{"formula": "SnSi₂O₆", "sg": "C2", "case": "+5.4% shear strain between [001] and [010]", "xc": "GGA-PBE", "E(ε) − E(0) [meV atom⁻¹]": 2.532, "τ_shear [GPa]": 1.099}
{"formula": "ScGeSbTe₄", "sg": "Cmme", "case": "-0.8% biaxial strain in the (001) plane", "xc": "MACE-MPA-0 (machine-learned potential)", "E(ε) − E(0) [meV atom⁻¹]": 0.879, "average in-plane stress (tensile positive) [GPa]": -0.581}
{"formula": "CrBi₂S₂Te₂", "case": "free-standing 2D crystal, +3% biaxial strain in its plane", "xc": "SevenNet-l3i5 (machine-learned potential)", "E(ε) − E(0) [meV atom⁻¹]": 9.974, "average in-plane stress (tensile positive) [N/m]": 2.478}
{"formula": "Ti3C2", "sg": "R3m", "case": "+3% biaxial strain in the (0001) plane", "xc": "GFN1-xTB (tight binding)", "E(ε) − E(0) [meV atom⁻¹]": 23.28, "average in-plane stress (tensile positive) [GPa]": 9.444}
{"formula": "BAl3As4", "sg": "Amm2", "case": "+3% biaxial strain in the (100) plane, other dimensions held", "xc": "GGA-PBEsol", "E(ε) − E(0) [meV atom⁻¹]": 22.02, "average in-plane stress (tensile positive) [GPa]": 5.386}
{"formula": "Ge2Si5C", "sg": "Pmm2", "case": "+5.4% shear strain between [010] and [001]", "xc": "PET-OMat-S (machine-learned potential)", "E(ε) − E(0) [meV atom⁻¹]": 12.66, "τ_shear [GPa]": 4.081}
{"formula": "ordered GaTe₀.₂₅Se₀.₇₅", "sg": "P3m1", "case": "+1% biaxial strain in the (0001) plane", "xc": "PBE+D3(BJ)", "E(ε) − E(0) [meV atom⁻¹]": 1.480, "average in-plane stress (tensile positive) [GPa]": 0.978}
{"formula": "Hf2VCN2", "sg": "Immm", "case": "-1.2% biaxial strain in the (001) plane", "xc": "PET-MAD-S 1.6 (machine-learned potential)", "E(ε) − E(0) [meV atom⁻¹]": 5.063, "average in-plane stress (tensile positive) [GPa]": -6.338}
{"formula": "In5PAs4", "sg": "I-4", "case": "-2% biaxial strain in the (001) plane", "xc": "GGA-PBEsol", "E(ε) − E(0) [meV atom⁻¹]": 5.437, "average in-plane stress (tensile positive) [GPa]": -1.619}
{"formula": "Rb2PdTe2", "sg": "Immm", "case": "+3% biaxial strain in the (001) plane", "xc": "GGA-PBE", "E(ε) − E(0) [meV atom⁻¹]": 10.70, "average in-plane stress (tensile positive) [GPa]": 1.473}
{"formula": "trigonal Se", "case": "+0.5% biaxial strain in the (0001) plane", "xc": "r2SCAN+rVV10", "E(ε) − E(0) [meV atom⁻¹]": 0.008, "average in-plane stress (tensile positive) [GPa]": 0.103}
{"formula": "MnFeNi₆", "sg": "P4/mmm", "case": "+2.4% biaxial strain in the (001) plane, other dimensions held", "xc": "MEAM (force field)", "E(ε) − E(0) [meV atom⁻¹]": 14.81, "average in-plane stress (tensile positive) [GPa]": 8.267}